Calculated properties

According to r2SCAN meta-GGA, ScZnAl in Cmcm, no. 63 has a volumetric mass density of 4.42 g/cc, an energy of cohesion of 3.50 eV atom⁻¹ and a Fermi-level density of states of 0.69 per eV per atom.

According to r2SCANh, Ba3HgTa2O9 in P-3c1, no. 165 has a formation energy from the elements of -2.9 eV atom⁻¹.

According to r2SCAN meta-GGA, LuTa2WB8 in P6/mmm, no. 191 has a calculated VBM–CBM gap of 0.0 eV.

At the r2SCAN meta-GGA level, TlSbSe2 in P-1, no. 2 shows a magnetic moment of 0.0 μ_B/atom.